compound & symmetry & theory & result \\
\hline
KSrCu & #164 & r2SCAN & r2SCAN electron-phonon resistivity at 300 K in the lowest-resistivity direction 6.81 μΩ-cm; ratio of the largest to the smallest principal resistivity calculated with r2SCAN 1.3; electrical resistivity due to phonon scattering at 77 K, calculated with Ziman's formula and the r2SCAN functional 1.49 μΩ-cm; r2SCAN phonon-limited TCR at 300 K 0.346 % per K; Drude relaxation time at 300 K (r2SCAN) 41.5 fs; Drude plasma frequency calculated with r2SCAN 4.00 eV \\
LaRuGe & #129 & r2SCAN & r2SCAN electron-phonon resistivity at 300 K in the lowest-resistivity direction 55.57 μΩ-cm; ratio of the largest to the smallest principal resistivity calculated with r2SCAN 1.43; electrical resistivity due to phonon scattering at 77 K, calculated with Ziman's formula and the r2SCAN functional 13.24 μΩ-cm; r2SCAN phonon-limited TCR at 300 K 0.35 % per K; Drude relaxation time at 300 K (r2SCAN) 6.7 fs; Drude plasma frequency calculated with r2SCAN 3.24 eV \\
VMo$_2$P$_3$ & #189 & r2SCAN & r2SCAN electron-phonon resistivity at 300 K in the lowest-resistivity direction 15.94 μΩ-cm; ratio of the largest to the smallest principal resistivity calculated with r2SCAN 1.6; electrical resistivity due to phonon scattering at 77 K, calculated with Ziman's formula and the r2SCAN functional 1.73 μΩ-cm; temperature coefficient of the phonon-limited resistivity at 300 K 0.42 % per K; Drude relaxation time at 300 K (r2SCAN) 13.4 fs; Drude plasma frequency calculated with r2SCAN 4.15 eV \\
Li2PdH2 & I4/mmm & r2SCAN & r2SCAN electron-phonon resistivity at 300 K in the lowest-resistivity direction 7.41 μΩ-cm; ratio of the largest to the smallest principal resistivity calculated with r2SCAN 18.29; electrical resistivity due to phonon scattering at 77 K, calculated with Ziman's formula and the r2SCAN functional 0.79 μΩ-cm; r2SCAN phonon-limited TCR at 300 K 0.56 % per K; electron momentum relaxation time at 300 K (Drude model) 42.8 fs; Drude plasma frequency calculated with r2SCAN 3.25 eV \\
Mg2AlB6 & P6/mmm & r2SCAN & r2SCAN electron-phonon resistivity at 300 K in the lowest-resistivity direction 4.43 μΩ-cm; ratio of the largest to the smallest principal resistivity calculated with r2SCAN 1.39; electrical resistivity due to phonon scattering at 77 K, calculated with Ziman's formula and the r2SCAN functional 0.09 μΩ-cm; r2SCAN phonon-limited TCR at 300 K 0.646 % per K; Drude relaxation time at 300 K (r2SCAN) 24.2 fs; Drude plasma frequency calculated with r2SCAN 6.43 eV \\
LiOs$_2$Be$_7$Si$_2$ & #160 & r2SCAN & r2SCAN electron-phonon resistivity at 300 K in the lowest-resistivity direction 48.91 μΩ-cm; ratio of the largest to the smallest principal resistivity calculated with r2SCAN 1.17; electrical resistivity due to phonon scattering at 77 K, calculated with Ziman's formula and the r2SCAN functional 4.46 μΩ-cm; temperature coefficient of the phonon-limited resistivity at 300 K 0.472 % per K; Drude relaxation time at 300 K (r2SCAN) 10.5 fs; Drude plasma frequency calculated with r2SCAN 3.01 eV \\
PdRhO2 & R-3m & r2SCAN & r2SCAN electron-phonon resistivity at 300 K in the lowest-resistivity direction 9.02 μΩ-cm; ratio of the largest to the smallest principal resistivity calculated with r2SCAN 259.58; phonon-limited electrical resistivity at 77 K from the Ziman formula 2.56 μΩ-cm; r2SCAN phonon-limited TCR at 300 K 0.36 % per K; Drude relaxation time at 300 K (r2SCAN) 31.6 fs; Drude plasma frequency calculated with r2SCAN 3.38 eV \\
Rb2InSn3O8 & R-3m & r2SCAN & r2SCAN electron-phonon resistivity at 300 K in the lowest-resistivity direction 34.19 μΩ-cm; ratio of the largest to the smallest principal resistivity calculated with r2SCAN 18.20; electrical resistivity due to phonon scattering at 77 K, calculated with Ziman's formula and the r2SCAN functional 2.28 μΩ-cm; r2SCAN phonon-limited TCR at 300 K 0.467 % per K; Drude relaxation time at 300 K (r2SCAN) 16.8 fs; Drude plasma frequency calculated with r2SCAN 2.42 eV \\
LaGa$_2$Al$_2$ & #139 & r2SCAN & r2SCAN electron-phonon resistivity at 300 K in the lowest-resistivity direction 15.91 μΩ-cm; electron thermal conductivity k$_e$ at T = 300 K 35 W/mK \\
La3GaBr3 & Pm-3m & r2SCAN & r2SCAN electron-phonon resistivity at 300 K in the lowest-resistivity direction 35.21 μΩ-cm \\
NaTaWB$_6$ & #160 & r2SCAN & r2SCAN electron-phonon resistivity at 300 K in the lowest-resistivity direction 13.91 μΩ-cm; ratio of the largest to the smallest principal resistivity calculated with r2SCAN 1.23; electrical resistivity due to phonon scattering at 77 K, calculated with Ziman's formula and the r2SCAN functional 1.47 μΩ-cm; r2SCAN phonon-limited TCR at 300 K 0.479 % per K; Drude relaxation time at 300 K (r2SCAN) 34.3 fs; Drude plasma frequency calculated with r2SCAN 2.99 eV \\
Co$_2$NiSi$_6$ & #164 & r2SCAN & r2SCAN electron-phonon resistivity at 300 K in the lowest-resistivity direction 7.39 μΩ-cm; ratio of the largest to the smallest principal resistivity calculated with r2SCAN 1.33; electrical resistivity due to phonon scattering at 77 K, calculated with Ziman's formula and the r2SCAN functional 0.62 μΩ-cm; temperature coefficient of the phonon-limited resistivity at 300 K 0.428 % per K; Drude relaxation time at 300 K (r2SCAN) 18.2 fs; Drude plasma frequency calculated with r2SCAN 5.77 eV \\
Mg$_2$PtSi & #194 & r2SCAN & r2SCAN electron-phonon resistivity at 300 K in the lowest-resistivity direction 9.01 μΩ-cm; ratio of the largest to the smallest principal resistivity calculated with r2SCAN 8.26; electrical resistivity due to phonon scattering at 77 K, calculated with Ziman's formula and the r2SCAN functional 1.86 μΩ-cm; r2SCAN phonon-limited TCR at 300 K 0.38 % per K; Drude relaxation time at 300 K (r2SCAN) 18.0 fs; Drude plasma frequency calculated with r2SCAN 4.62 eV \\
YbCuSb & #194 & r2SCAN & r2SCAN electron-phonon resistivity at 300 K in the lowest-resistivity direction 18.17 μΩ-cm; ratio of the largest to the smallest principal resistivity calculated with r2SCAN 5.31; electrical resistivity due to phonon scattering at 77 K, calculated with Ziman's formula and the r2SCAN functional 5.19 μΩ-cm; r2SCAN phonon-limited TCR at 300 K 0.345 % per K \\
PtGaO$_2$ & #166 & r2SCAN & r2SCAN electron-phonon resistivity at 300 K in the lowest-resistivity direction 3.99 μΩ-cm; ratio of the largest to the smallest principal resistivity calculated with r2SCAN 120.59; electrical resistivity due to phonon scattering at 77 K, calculated with Ziman's formula and the r2SCAN functional 1.16 μΩ-cm; r2SCAN phonon-limited TCR at 300 K 0.354 % per K; electron momentum relaxation time at 300 K (Drude model) 40.0 fs; Drude plasma frequency calculated with r2SCAN 4.53 eV \\
MgIn$_3$ & #221 & r2SCAN & r2SCAN electron-phonon resistivity at 300 K in the lowest-resistivity direction 8.56 μΩ-cm; ratio of the largest to the smallest principal resistivity calculated with r2SCAN 1; electrical resistivity due to phonon scattering at 77 K, calculated with Ziman's formula and the r2SCAN functional 1.91 μΩ-cm; r2SCAN phonon-limited TCR at 300 K 0.34 % per K; Drude relaxation time at 300 K (r2SCAN) 7.5 fs; Drude plasma frequency calculated with r2SCAN 8.72 eV \\